Relaxed structures from a DFT study of the reaction Rh(EtCp)(chd)* → Rh(cyclo[CH2CHCHCHCHCH])(EtCp)* + H* on Rh(111) precovered with 7.6 O per nm²

They can include metastable forms and reference structures, such as a clean host or a free molecule. Learned potentials proposed many of the starting structures, and made any amorphous part.

A slab (O12Rh100), relaxed in rev-vdW-DF2 with the first 50 atoms held:
112
Lattice="13.4753 0 0 -6.7377 11.67 0 0 0 27.5" pbc="T T F"
Rh 0 1.556 6
Rh 2.695 1.556 6
Rh 5.39 1.556 6
Rh 8.085 1.556 6
Rh 10.78 1.556 6
Rh -1.347 3.89 6
Rh 1.348 3.89 6
Rh 4.043 3.89 6
Rh 6.738 3.89 6
Rh 9.433 3.89 6
Rh -2.695 6.224 6
Rh 0 6.224 6
Rh 2.695 6.224 6
Rh 5.39 6.224 6
Rh 8.085 6.224 6
Rh -4.043 8.558 6
Rh -1.347 8.558 6
Rh 1.348 8.558 6
Rh 4.043 8.558 6
Rh 6.738 8.558 6
Rh -5.39 10.892 6
Rh -2.695 10.892 6
Rh 0 10.892 6
Rh 2.695 10.892 6
Rh 5.39 10.892 6
Rh 1.348 0.778 8.2
Rh 4.043 0.778 8.2
Rh 6.738 0.778 8.2
Rh 9.433 0.778 8.2
Rh 12.128 0.778 8.2
Rh 0 3.112 8.2
Rh 2.695 3.112 8.2
Rh 5.39 3.112 8.2
Rh 8.085 3.112 8.2
Rh 10.78 3.112 8.2
Rh -1.347 5.446 8.2
Rh 1.348 5.446 8.2
Rh 4.043 5.446 8.2
Rh 6.738 5.446 8.2
Rh 9.433 5.446 8.2
Rh -2.695 7.78 8.2
Rh 0 7.78 8.2
Rh 2.695 7.78 8.2
Rh 5.39 7.78 8.2
Rh 8.085 7.78 8.2
Rh -4.043 10.114 8.2
Rh -1.347 10.114 8.2
Rh 1.348 10.114 8.2
Rh 4.043 10.114 8.2
Rh 6.738 10.114 8.2
Rh 9.433 2.334 10.339
Rh 4.044 2.352 10.345
Rh -0.012 4.666 10.335
Rh 8.091 4.672 10.334
Rh -2.698 9.332 10.339
Rh 4.044 11.667 10.326
Rh 0.009 0.003 10.366
Rh 2.704 0.007 10.373
Rh 5.384 0.009 10.371
Rh 8.068 0.004 10.378
Rh 1.357 2.341 10.385
Rh 6.735 2.338 10.412
Rh 12.115 2.325 10.358
Rh -2.697 4.669 10.373
Rh 2.691 4.67 10.417
Rh 5.393 4.668 10.413
Rh -1.344 6.999 10.381
Rh 1.349 6.997 10.363
Rh 4.038 6.987 10.395
Rh 6.735 6.997 10.36
Rh 9.427 7 10.382
Rh 0.002 9.326 10.373
Rh 2.698 9.34 10.367
Rh 5.383 9.331 10.354
Rh 8.082 9.329 10.379
Rh 1.354 8.61 12.541
Rh 6.729 8.603 12.544
Rh -0.022 10.891 12.547
Rh 2.701 10.902 12.549
Rh 5.441 10.925 12.511
Rh -0.007 1.497 12.579
Rh 5.372 1.55 12.587
Rh 10.78 1.501 12.581
Rh 2.705 1.557 12.589
Rh -1.435 3.845 12.6
Rh 9.495 3.892 12.603
Rh -2.693 6.144 12.563
Rh -0.041 6.22 12.578
Rh 8.107 6.239 12.573
Rh -5.423 10.932 12.566
Rh 8.056 1.487 12.7
Rh 4.038 3.812 12.657
Rh 1.27 3.852 12.674
Rh 6.793 3.874 12.674
Rh -4.117 8.522 12.685
Rh -1.28 8.508 12.692
Rh 4.04 8.673 12.664
Rh -2.699 10.862 12.683
Rh 2.665 6.232 12.839
Rh 5.381 6.247 12.819
O -0.15 3.002 13.844
O 8.202 3.112 13.848
O -2.704 7.639 13.833
O 9.515 0.689 13.867
O 4.04 2.191 13.899
O 4.034 5.306 13.923
O 1.161 5.442 13.883
O 6.885 5.471 13.871
O 2.601 7.964 13.883
O 5.468 7.972 13.882
O -1.246 10.145 13.878
O -4.178 10.163 13.857
